WTiC2(10-10) surface (space group #157), 5.9 Å thick | HISS (remark: doubtful: it includes the strain energy of another functional's geometry) | surface formation energy 2.43 J/m2